DFT results

| Formula | Space group | System | observed | Functional | Remark | Result |
|---|---|---|---|---|---|---|
| cubic FrRbLuInI₆ | F4̄3m | - | - | DFT-LDA | - | ⟨ε_∞⟩ 4.256; static refractive index n(0) averaged over directions 2.063; optical anisotropy Δn (n_e − n_o) 0.000 |
| SrNiGe3 | I4mm | - | - | GGA-PBEsol | - | density of states within about 0.2 eV of the Fermi energy 0.330 states/eV per atom; modulus of rigidity (Hill average) 45.29 GPa; aggregate Young's modulus Y (VRH) 115.4 GPa; C11 134.1 GPa; C12 60.02 GPa; C13 59.00 GPa |
| CsCl-type rhodium aluminide | - | under uniaxial strain of +2% in the [110] direction | - | GGA-PBEsol | - | lowest zone-center optical phonon frequency (negative if imaginary) 264.9 cm-1 |
| ZrVPb | I4/mmm | - | - | r²SCAN | - | calculated E_g 0.00 eV |
| orthorhombic calcium peroxide (CaO₂) | Cmcm | -1.5% equibiaxial strain in (001) | - | GGA-PBEsol | - | V/N 13.6 Å³ per atom |
| tetragonal K₂AgSbO₄ | I4̄ | +2% equibiaxial strain in (001) | - | HSE | - | calculated minimum direct energy gap 2.567 eV; E_strain 2.322 meV per atom; mean in-plane stress (negative in compression) 1.077 GPa |
| orthorhombic Mn₂GeSe₄ | Cmmm | cell parameters taken from Mn₂SnSe₄ | - | optB86b-vdW | - | density of states within about 0.2 eV of the Fermi energy 0.394 states/eV per atom; max. atomic spin moment m_s 4.074 Bohr magnetons |
| CoNiGeSi3 | R3m | +1.6% uniaxial strain along [0001] | - | vdW-DF-C09 | - | V/N 13.6 Å³ per atom |
| K2UO4 | I4/mmm | - | formation enthalpy = -2.8438 eV/atom (298.15 K, solution calorimetry) | r²SCAN | - | E_f -2.85 eV/atom |
| trigonal KScTe₂ | P3̄m1 | - | - | GGA-PBEsol | - | K_0 33 GPa |
| rhombohedral BaTa₂As₂O₁₁ | R3̄m | +2.4% (112̄0) biaxial strain, out-of-plane dimension fixed | - | GGA-PBEsol | without LO-TO splitting | highest Γ-point phonon frequency 1013 cm-1 |
| tetragonal BeInAlSe₄ | I4̄ | - | - | GGA-PBEsol | - | lattice parameter a 5.577 Å; c-axis length 10.62 Å; mass density 4.690 g/cm^3; mean nearest-neighbour distance 2.317 Å; average distance from Se to its 3 nearest neighbors 2.414 Å |
| Sc2C | R-3m | - | - | GGA-PBEsol | - | V/N 17.3 Å³ per atom |
| hexagonal vanadium (V) | P6/mmm | - | - | GGA-PBEsol | - | resistivity–mean free path product in the basal plane 7.211 10⁻¹⁶ Ω m²; (ρλ)_c 3.831 10⁻¹⁶ Ω m² |
| tetragonal Au₂AgGa | I4/mmm | - | - | GGA-PBEsol | - | E_f -0.10 eV/atom |
| orthorhombic YSc₂InN₄ | Pmmm | +1.5% equibiaxial strain in (010) | - | GGA-PBEsol | - | calculated minimum direct energy gap 0.608 eV |